First-principles data

We ran GW (G₀W₀@PBE) on titanium(IV) oxide (TiO2) [P4_2/nmc] (constrained to the HfO2 lattice) and found that its calculated band gap is 2.91 eV. As measured, unstrained TiO2 (phase not stated) has a band gap of 3.03 eV (300 K). We ran optB88-vdW on an atomically thin sheet of ZrTiSn2S8 (biaxial in-plane strain ε = +1%) and found that its calculated band gap is 0.18 eV. When indium gallium zinc oxide (InGaZnO4) [R3m] (-1.6% (0001) biaxial strain) is calculated with HSEsol, the calculated smallest direct gap is 2.704 eV. Measurements on unstrained InGaZnO4 (R-3m) find a band gap of 3.5 eV (single crystal). When HfZrTiSiO8 [P2] (-2% biaxial strain in the (100) plane) is calculated with PBE, the mean electron effective mass is 1.04 m_e. When CsRbYTlCl6 [F-43m] is calculated with r²SCAN (remark: doubtful: it includes the strain energy of another functional's geometry), the formation energy is -2.22 eV/atom. We ran PBE on a sheet of MoTe2 (-1% biaxial strain in its plane) (remark: without LO-TO splitting) and found that its highest zone-center phonon frequency is 282 cm-1. We ran PET-OMAD-S (machine-learned potential) on Pt6GaBi [P4/mmm] and found that its bulk modulus is 197 GPa. When WMoSSe3 [P3m1] (-2.25% biaxial strain in the (0001) plane) is calculated with GFN1-xTB (tight binding), the calculated band gap is 1.25 eV. When scandium orthoniobate (ScNbO4) [P-4m2] is calculated with PBEsol (remark: without LO-TO splitting), the highest zone-center phonon frequency is 656 cm-1. We ran PBEsol on Zr4VN5 [R-3m] and found that its volume is 11.1 Å³/atom. When Al6N5P [Cm] (-3% biaxial strain parallel to (001), zero out-of-plane strain) is calculated with PBE, the mean distance to the nearest neighbour is 1.908 Å, the shortest distance from P to its first shell of neighbours is 2.159 Å and the longest distance from P to its first shell of neighbours is 2.212 Å. We ran r²SCAN on ordered Hf0.5Ti0.5I4 [P2] (remark: doubtful) and found that its mean electron effective mass is 2.42 m_e. When cubic columbium carbide (constrained to the NbN lattice) is calculated with PBE (remark: without LO-TO splitting), the highest zone-center phonon frequency is 561 cm-1. When unstrained NbC (Fm-3m) is measured, the zone-centre TO phonon is 17 THz (zone-centre optical mode, TO and LO not distinguished). When CaF2-type nickel disilicide is calculated with optB88-vdW (remark: without LO-TO splitting), the highest zone-center phonon frequency is 300 cm-1. When CdCuO2 [P3m1] ([0001] axis strained by +2.4%, remaining dimensions unchanged) is calculated with LDA, the density of states within about 0.2 eV of the Fermi level is 0.748 states/eV per atom and the largest spin moment on one atom is 0.003 μB. When CdZn2O3 [I-4m2] (+1.5% (001) biaxial strain) is calculated with PBEsol, the energy relative to the unstrained cell is 1.264 meV/atom and the mean in-plane stress, positive in tension is 1.042 GPa. When a sheet of BiInSb4Te9 (+1.6% biaxial strain in its plane) is calculated with PBE (remark: doubtful), the electron affinity is 4.35 eV. We ran PET-OMAD-S (machine-learned potential) on 4H-ZnS [P63mc] (started as P63mc (form 2)) and found that its energy relative to the P63mc (form 1) structure is 0.76 meV/atom. When In2SeS [P-3m1] (-4.5% biaxial strain in the (0001) plane, other dimensions held) is calculated with PBE+D3(BJ), the energy relative to the unstrained cell is 35.55 meV/atom and the mean in-plane stress, positive in tension is -4.949 GPa. When WTi3O8 [C222] (-3% biaxial strain in the (010) plane) is calculated with PBEsol, the net magnetic moment is 0.12 μB/atom. When HfTi3Si2Ge2 [Pm] (under an applied pressure of 4.5 GPa) is calculated with LDA, the volume is 14.9 Å³/atom. When hcp Mg [P63/mmc] (+2% biaxial strain in the (0001) plane, other dimensions held) is calculated with PBEsol, the density of states within about 0.2 eV of the Fermi level is 0.424 states/eV per atom, the mean Fermi velocity is 10.03 10⁵ m/s, the energy relative to the unstrained cell is 4.823 meV/atom and the mean in-plane stress, positive in tension is 1.645 GPa. We ran r²SCAN on MgRh2Al [Fm-3m] and found that its volume is 13.8 Å³/atom. When ordered Sn0.25Si0.75C [P-43m] is calculated with GFN1-xTB (tight binding), the lowest optical phonon at the zone centre (negative if imaginary) is 189.0 cm⁻¹.